DFT results

Calculations on rhombohedral Ba3La4O9 (#146) with HSE06 hybrid DFT yield a calculated bandgap energy of 4.38 eV. With r2SCAN meta-GGA, we obtain for rhombohedral K2Zn3AlF12 (#166) a magnetization M of 0.05 μB/atom.